| Compound | Space group | Method | Result |
|---|---|---|---|
| ammonium dithiocarbamate | Cc | HSE | theoretical direct gap Eg^dir 3.91 eV; theoretical band gap in the presence of spin-orbit coupling 3.73 eV |
| CuBiCsCl6 | C2 | r2SCAN+U+rVV10 | theoretical direct gap Eg^dir 1.39 eV; theoretical band gap in the presence of spin-orbit coupling 1.34 eV |
| two-layer pseudowollastonite (CaSiO3) | C2/c | HSE | theoretical direct gap Eg^dir 6.58 eV; theoretical band gap in the presence of spin-orbit coupling 6.54 eV |
| Tc3Rb2Se6 | C2/c | r2SCAN+rVV10 | theoretical direct gap Eg^dir 1.08 eV |
| BYF | C2/m | HSE | theoretical direct gap Eg^dir 9.58 eV; theoretical band gap in the presence of spin-orbit coupling 9.50 eV |
| RuK2ONBr5 | Pnma | HSE | theoretical direct gap Eg^dir 3.11 eV; theoretical band gap in the presence of spin-orbit coupling 3.09 eV |
| NaTlThCl6 | P-31c | HSE | theoretical direct gap Eg^dir 5.43 eV; theoretical band gap in the presence of spin-orbit coupling 4.99 eV; theoretical lowest direct energy gap with spin–orbit effects 5.04 eV |
| Li2CeMnS4 | Imma | HSE | theoretical direct gap Eg^dir 1.27 eV |